Calculated properties

MgAlSbTe (space group #8) by GGA-PBEsol -> lattice constant a 7.654 Å, lattice constant b 4.419 Å, lattice constant c 7.821 Å, density 3.993 g/cm³, mean distance to the nearest neighbour 2.701 Å, mean distance from Mg to its 4 nearest neighbours 2.779 Å